{"compound": "rutile molybdenum dioxide", "method": "TM", "density of states within about 0.2 eV of the Fermi level [states/eV per atom]": 0.232, "spin polarisation near the Fermi level [%]": 92.91, "largest spin moment on one atom [μB]": 1.806}
{"compound": "hexagonal Ga2Ir3Sr", "space_group": "P6/mmm", "method": "rev-vdW-DF2", "remark": "doubtful", "density of states within about 0.2 eV of the Fermi level [states/eV per atom]": 0.530}
{"compound": "orthorhombic dicobalt nitride (Co2N)", "space_group": "Pnnm", "system": "+2.4% equibiaxial strain in (001)", "method": "DFT-PBEsol", "density of states within about 0.2 eV of the Fermi level [states/eV per atom]": 0.884, "energy relative to the unstrained cell [meV/atom]": 12.00, "mean in-plane stress, positive in tension [GPa]": 8.702}
{"compound": "Mo2BP", "space_group": "P63/mmc", "method": "OFR2", "density of states within about 0.2 eV of the Fermi level [states/eV per atom]": 0.598}
{"compound": "tetragonal NiScC2", "space_group": "P4/nmm", "method": "r2SCAN+rVV10", "density of states within about 0.2 eV of the Fermi level [states/eV per atom]": 0.392}
{"compound": "FeCuP", "space_group": "P4/nmm", "method": "rev-vdW-DF2", "density of states within about 0.2 eV of the Fermi level [states/eV per atom]": 0.489}
{"compound": "orthorhombic dinickel silicide (Ni2Si)", "space_group": "Pmmn", "system": "lattice fixed to that of Ni2Ge", "method": "AM05", "density of states within about 0.2 eV of the Fermi level [states/eV per atom]": 0.443}
{"compound": "orthorhombic Al5Ta3", "space_group": "Cmmm", "method": "DFT (LDA)", "density of states within about 0.2 eV of the Fermi level [states/eV per atom]": 0.505}
{"compound": "orthorhombic Ti3HfC4", "space_group": "Cmmm", "system": "lattice fixed to that of NbTi3C4", "method": "LAK", "density of states within about 0.2 eV of the Fermi level [states/eV per atom]": 0.119}
{"compound": "MnCo5P", "space_group": "P4/mmm", "method": "WC", "density of states within about 0.2 eV of the Fermi level [states/eV per atom]": 1.074, "spin polarisation near the Fermi level [%]": 26.92, "largest spin moment on one atom [μB]": 1.416}
{"compound": "hexagonal Cu2Ti", "space_group": "P6/mmm", "system": "lattice fixed to that of TiAg2", "method": "DFT-PBEsol", "density of states within about 0.2 eV of the Fermi level [states/eV per atom]": 0.969, "mean Fermi velocity [10⁵ m/s]": 3.312}
{"compound": "tetragonal ruthenium aluminide (RuAl)", "space_group": "P4mm", "system": "lattice fixed to that of AgAl", "method": "DFT-PBEsol", "remark": "doubtful: a control may not isolate what it is meant to, or may not be quite as described", "density of states within about 0.2 eV of the Fermi level [states/eV per atom]": 0.817}
{"compound": "trigonal Pt3Se4Te2", "space_group": "P3m1", "method": "HSEsol", "density of states within about 0.2 eV of the Fermi level [states/eV per atom]": 0.221}
{"compound": "orthorhombic Pt2Rh", "space_group": "Immm", "method": "hybrid DFT (HSE06)", "density of states within about 0.2 eV of the Fermi level [states/eV per atom]": 1.245, "mean Fermi velocity [10⁵ m/s]": 4.500}
{"compound": "Ti4Co3Cu", "space_group": "Pmmm", "method": "vdW-DF2", "density of states within about 0.2 eV of the Fermi level [states/eV per atom]": 0.996, "spin polarisation near the Fermi level [%]": 34.87, "largest spin moment on one atom [μB]": 0.826}
{"compound": "Mn4STe3", "space_group": "R3m", "system": "on the lattice of Zn4STe3", "method": "BLYP", "density of states within about 0.2 eV of the Fermi level [states/eV per atom]": 0.853, "spin polarisation near the Fermi level [%]": -34.02, "largest spin moment on one atom [μB]": 4.161}
{"compound": "tetragonal Ag2BaAs2", "space_group": "P4/mmm", "method": "PBEsol+SOC", "density of states within about 0.2 eV of the Fermi level [states/eV per atom]": 0.395}
{"compound": "tetragonal Zn2Nb", "space_group": "I4/mmm", "method": "DFT (r2SCAN)", "density of states within about 0.2 eV of the Fermi level [states/eV per atom]": 0.284, "mean Fermi velocity [10⁵ m/s]": 7.097}
{"compound": "cubic MoTa2Ti", "space_group": "F-43m", "method": "rSCAN", "density of states within about 0.2 eV of the Fermi level [states/eV per atom]": 1.441, "mean Fermi velocity [10⁵ m/s]": 4.712}
{"compound": "hexagonal ZrScN", "space_group": "P-6m2", "system": "+1.5% equibiaxial strain in (11-20)", "method": "rev-vdW-DF2", "density of states within about 0.2 eV of the Fermi level [states/eV per atom]": 0.383, "energy relative to the unstrained cell [meV/atom]": 5.796, "mean in-plane stress, positive in tension [GPa]": 3.749}
{"compound": "Hf3RhCu2", "space_group": "P4/mmm", "method": "hybrid DFT (HSE06)", "density of states within about 0.2 eV of the Fermi level [states/eV per atom]": 0.800}
{"compound": "AlRuGa", "space_group": "Pmmm", "method": "LDA (VWN)", "density of states within about 0.2 eV of the Fermi level [states/eV per atom]": 0.361, "mean Fermi velocity [10⁵ m/s]": 8.164}
{"compound": "tetragonal Au3PdZr2", "space_group": "P4mm", "method": "optB88-vdW", "density of states within about 0.2 eV of the Fermi level [states/eV per atom]": 0.480}
{"compound": "orthorhombic ZnTaHf", "space_group": "Ima2", "method": "DFT-PBEsol", "density of states within about 0.2 eV of the Fermi level [states/eV per atom]": 0.729, "shear modulus (Hill average) [GPa]": 66.49, "Young's modulus (Hill average) [GPa]": 174.2, "Drude plasma energy (mean over directions) [eV]": 3.189, "resistivity times mean free path, ρλ (mean over directions) [10⁻¹⁶ Ω m²]": 17.63, "Poisson's ratio (Hill average)": 0.310}